First-principles data

Pt2NiCu3 in C2/m, (110) slab, 10.1 Å thick layer / HSE06 (remark: doubtful: it includes the strain energy of another functional's geometry) / surface energy 2.04 J/m²
Cd2SPo in I-42d, (110) slab, 8.9 Å thick layer / HSE06 / surface energy 0.24 J/m²
ordered CoGa0.2Al0.8 in P4/mmm, (110) slab, 8.0 Å thick layer / HSE06 (remark: doubtful: it includes the strain energy of another functional's geometry) / surface energy 2.37 J/m²
LiFeSi2O6 in C2/c, (001) slab, 9.9 Å thick layer / HSE06 (remark: not the ground state) / surface energy 1.30 J/m²
InAl2BAs4 in R3m, (11-20) slab, 5.9 Å thick layer / r2SCAN+D3(BJ)-ATM (remark: doubtful: it includes the strain energy of another functional's geometry) / surface energy 0.65 J/m²
La5Ir2Zn5 in C2/m, (100) slab, 11.5 Å thick layer / r2SCAN+D3(BJ)-ATM / surface energy 1.10 J/m²
RhBiSe in P213, (001) surface, 12.6 Å film / MACE-MPA-0 (machine-learned potential) / surface energy 0.68 J/m²
La4InGa2 in R-3m, (10-11) slab, 13.4 Å thick layer / LDA (VWN) (remark: doubtful: it includes the strain energy of another functional's geometry) / surface energy 0.99 J/m²
V3WAl2C2 in P3m1, (11-20) slab, 7.3 Å thick layer / PET-OMAD-S (machine-learned potential) / surface energy 2.97 J/m²
YAgSe2 in P-421m, (001) slab, 12.8 Å thick layer / HSE06 / surface energy 0.44 J/m²
CdZn2Se3 in Cc, (010) surface, 12.3 Å film / HSE06 / surface energy 0.34 J/m²
FeRhPd in P4/nmm, (110) surface, 3.8 Å film / r2SCAN (remark: doubtful: it includes the strain energy of another functional's geometry) / surface energy 2.04 J/m²